DFT results

## scandium germanide (ScGe2) (Cmcm, orthorhombic), (101) top surface, current along [10-1], single crystal with fully diffuse surfaces
r2SCAN + a Boltzmann size-effect model results
remark: not checked against measurements; its bulk resistivity comes from a calculation that missed its lab check
ρ_film (5 nm, 295 K): 25.3 uOhm cm
ρ_film (10 nm, 295 K): 20.8 uOhm cm
ρ_film (20 nm, 295 K): 18.5 uOhm cm

## intermetallic ZrAu3 (Pmmn, orthorhombic), (011) top surface, current in that plane and perpendicular to [100], single crystal with fully diffuse surfaces, with the a axis shorter than b
r2SCAN + a Boltzmann size-effect model results
remark: not checked against measurements; its bulk resistivity comes from a calculation that missed its lab check
ρ_film (5 nm, 295 K): 44.6 uOhm cm
ρ_film (10 nm, 295 K): 36.4 uOhm cm
ρ_film (20 nm, 295 K): 32.4 uOhm cm

## alpha-WC, averaged over orientations, single crystal with fully diffuse surfaces
r2SCAN+SOC + a Boltzmann size-effect model results
remark: not checked against measurements; its bulk resistivity comes from a calculation that missed its lab check
ρ_film (5 nm, 295 K): 44.5 uOhm cm
ρ_film (10 nm, 295 K): 31.0 uOhm cm
ρ_film (20 nm, 295 K): 23.3 uOhm cm
ρ_film (50 nm, 295 K): 18.3 uOhm cm

## palladium silver phosphide (Pd5AgP) (P4/mmm, tetragonal), averaged over orientations, single crystal with fully diffuse surfaces
r2SCAN+SOC + a Boltzmann size-effect model results
remark: not checked against measurements; its bulk resistivity comes from a calculation that missed its lab check
ρ_film (5 nm, 295 K): 22.5 uOhm cm
ρ_film (10 nm, 295 K): 16.5 uOhm cm
ρ_film (20 nm, 295 K): 13.2 uOhm cm
ρ_film (50 nm, 295 K): 11.2 uOhm cm

## scandium germanide (ScGe) (Cmcm, orthorhombic), (011) top surface, current in that plane and perpendicular to [100], single crystal with fully diffuse surfaces
r2SCAN + a Boltzmann size-effect model results
remark: not checked against measurements; its bulk resistivity comes from a calculation that missed its lab check
ρ_film (5 nm, 295 K): 74.8 uOhm cm
ρ_film (10 nm, 295 K): 51.7 uOhm cm
ρ_film (20 nm, 295 K): 40.3 uOhm cm

## intermetallic ScNi (Pm-3m, cubic), (110) top surface, current along [001], single crystal with fully diffuse surfaces
r2SCAN + a Boltzmann size-effect model results
remark: not checked against measurements; its bulk resistivity comes from a calculation that missed its lab check
ρ_film (5 nm, 295 K): 12.8 uOhm cm
ρ_film (10 nm, 295 K): 10.6 uOhm cm
ρ_film (20 nm, 295 K): 9.42 uOhm cm

## Heusler Ru2NbAl, (111) top surface, current along [10-1], single crystal with fully diffuse surfaces
r2SCAN + a Boltzmann size-effect model results
remark: not checked against measurements; its bulk resistivity comes from a calculation that missed its lab check; it has a gap in HSE06, so may be no metal
ρ_film (5 nm, 295 K): 279 uOhm cm
ρ_film (10 nm, 295 K): 175 uOhm cm
ρ_film (20 nm, 295 K): 117 uOhm cm

## intermetallic Zr3Al (Pm-3m, cubic), (111) top surface, current along [10-1], single crystal with fully diffuse surfaces
r2SCAN + a Boltzmann size-effect model results
remark: not checked against measurements; its bulk resistivity comes from a calculation that missed its lab check
ρ_film (5 nm, 295 K): 47.8 uOhm cm
ρ_film (10 nm, 295 K): 41.8 uOhm cm
ρ_film (20 nm, 295 K): 38.7 uOhm cm

## CsCl-type RuSi (Pm-3m), (001) top surface, current along [100], single crystal with fully diffuse surfaces
r2SCAN + a Boltzmann size-effect model results
remark: not checked against measurements; its bulk resistivity comes from a calculation that missed its lab check
ρ_film (5 nm, 295 K): 18.4 uOhm cm
ρ_film (10 nm, 295 K): 12.0 uOhm cm
ρ_film (20 nm, 295 K): 8.28 uOhm cm

## intermetallic LaPd (Cmcm, orthorhombic), (011) top surface, current in that plane and perpendicular to [100], single crystal with fully diffuse surfaces
r2SCAN + a Boltzmann size-effect model results
remark: not checked against measurements; its bulk resistivity comes from a calculation that missed its lab check
ρ_film (5 nm, 295 K): 47.1 uOhm cm
ρ_film (10 nm, 295 K): 37.5 uOhm cm
ρ_film (20 nm, 295 K): 32.8 uOhm cm

## niobium boride (Nb2B3) (Cmcm, orthorhombic), (111) top surface, current in that plane and perpendicular to [10-1], single crystal with fully diffuse surfaces
r2SCAN + a Boltzmann size-effect model results
remark: not checked against measurements; its bulk resistivity comes from a calculation that missed its lab check
ρ_film (5 nm, 295 K): 30.8 uOhm cm
ρ_film (10 nm, 295 K): 23.8 uOhm cm
ρ_film (20 nm, 295 K): 20.0 uOhm cm

## MnP-type PdSi (Pnma, orthorhombic), averaged over orientations, single crystal with fully diffuse surfaces
PBEsol + a Boltzmann size-effect model results
remark: not checked against measurements; its bulk resistivity comes from a calculation that missed its lab check
ρ_film (5 nm, 295 K): 28.1 uOhm cm
ρ_film (10 nm, 295 K): 21.4 uOhm cm
ρ_film (20 nm, 295 K): 17.8 uOhm cm
ρ_film (50 nm, 295 K): 15.7 uOhm cm

## tantalum boride (TaB) (Cmcm, orthorhombic), averaged over orientations, single crystal with fully diffuse surfaces
PBEsol + a Boltzmann size-effect model results
remark: not checked against measurements; its bulk resistivity comes from a calculation that missed its lab check
ρ_film (5 nm, 295 K): 22.0 uOhm cm
ρ_film (10 nm, 295 K): 15.7 uOhm cm
ρ_film (20 nm, 295 K): 12.2 uOhm cm
ρ_film (50 nm, 295 K): 9.93 uOhm cm

## β1-NiZn, (111) top surface, current along [1-10], single crystal with fully diffuse surfaces
r2SCAN + a Boltzmann size-effect model results
remark: not checked against measurements; its bulk resistivity comes from a calculation that missed its lab check
ρ_film (5 nm, 295 K): 16.5 uOhm cm
ρ_film (10 nm, 295 K): 10.9 uOhm cm
ρ_film (20 nm, 295 K): 7.89 uOhm cm

## intermetallic Li2RhGa (F-43m, cubic), (001) top surface, current in that plane and perpendicular to [110], single crystal with fully diffuse surfaces
r2SCAN + a Boltzmann size-effect model results
remark: not checked against measurements; its bulk resistivity comes from a calculation that missed its lab check
ρ_film (5 nm, 295 K): 18.9 uOhm cm
ρ_film (10 nm, 295 K): 13.8 uOhm cm
ρ_film (20 nm, 295 K): 10.9 uOhm cm

## Pt2Mo-type VNi2 (Immm, orthorhombic), (011) top surface, current in that plane and perpendicular to [100], single crystal with fully diffuse surfaces
r2SCAN + a Boltzmann size-effect model results
remark: not checked against measurements; its bulk resistivity comes from a calculation that missed its lab check
ρ_film (5 nm, 295 K): 63.3 uOhm cm
ρ_film (10 nm, 295 K): 50.2 uOhm cm
ρ_film (20 nm, 295 K): 43.5 uOhm cm

## Li (Im-3m), (110) top surface, current along [1-11], single crystal with fully diffuse surfaces
r2SCAN + a Boltzmann size-effect model results
ρ_film (5 nm, 295 K): 21.3 uOhm cm
ρ_film (10 nm, 295 K): 16.2 uOhm cm
ρ_film (20 nm, 295 K): 13.1 uOhm cm

## Rh2Si (Pnma), (001) top surface, current in that plane and perpendicular to [010], single crystal with fully diffuse surfaces
r2SCAN + a Boltzmann size-effect model results
remark: not checked against measurements; its bulk resistivity comes from a calculation that missed its lab check
ρ_film (5 nm, 295 K): 74.5 uOhm cm
ρ_film (10 nm, 295 K): 67.3 uOhm cm
ρ_film (20 nm, 295 K): 63.6 uOhm cm

## Ir, (111) top surface, current along [10-1], single crystal with fully diffuse surfaces
r2SCAN + a Boltzmann size-effect model results
ρ_film (5 nm, 295 K): 7.08 uOhm cm
ρ_film (10 nm, 295 K): 5.97 uOhm cm
ρ_film (20 nm, 295 K): 5.32 uOhm cm

## calcium copper silicide (CaCu2Si2) (I4/mmm, tetragonal), averaged over orientations, single crystal with fully diffuse surfaces
RPBE + a Boltzmann size-effect model results
remark: not checked against measurements; its bulk resistivity comes from a calculation that missed its lab check
ρ_film (5 nm, 295 K): 21.3 uOhm cm
ρ_film (10 nm, 295 K): 15.5 uOhm cm
ρ_film (20 nm, 295 K): 12.4 uOhm cm
ρ_film (50 nm, 295 K): 10.5 uOhm cm

## iridium phosphide (Ir2P) (Fm-3m, cubic), averaged over orientations, single crystal with fully diffuse surfaces
r2SCAN + a Boltzmann size-effect model results
remark: not checked against measurements; its bulk resistivity comes from a calculation that missed its lab check; the lattice has imaginary phonons at 295 K in one or more functionals
ρ_film (5 nm, 295 K): 11.9 uOhm cm
ρ_film (10 nm, 295 K): 8.12 uOhm cm
ρ_film (20 nm, 295 K): 6.00 uOhm cm
ρ_film (50 nm, 295 K): 4.62 uOhm cm

## lutetium nickel boride (LuNi4B) (P6/mmm, hexagonal), (0001) top surface, current in that plane and perpendicular to [11-20], single crystal with fully diffuse surfaces
r2SCAN + a Boltzmann size-effect model results
remark: not checked against measurements; its bulk resistivity comes from a calculation that missed its lab check
ρ_film (5 nm, 295 K): 40.9 uOhm cm
ρ_film (10 nm, 295 K): 33.9 uOhm cm
ρ_film (20 nm, 295 K): 30.1 uOhm cm

## gamma-TiCu (P4/nmm, tetragonal), (001) top surface, current along [100], single crystal with fully diffuse surfaces
r2SCAN + a Boltzmann size-effect model results
remark: not checked against measurements; its bulk resistivity comes from a calculation that missed its lab check
ρ_film (5 nm, 295 K): 22.5 uOhm cm
ρ_film (10 nm, 295 K): 19.4 uOhm cm
ρ_film (20 nm, 295 K): 17.7 uOhm cm

## MAX-phase Ti2AlN, averaged over orientations, single crystal with fully diffuse surfaces
RPBE + a Boltzmann size-effect model results
remark: not checked against measurements; its bulk resistivity comes from a calculation that missed its lab check
ρ_film (5 nm, 295 K): 35.1 uOhm cm
ρ_film (10 nm, 295 K): 27.8 uOhm cm
ρ_film (20 nm, 295 K): 24.0 uOhm cm
ρ_film (50 nm, 295 K): 21.8 uOhm cm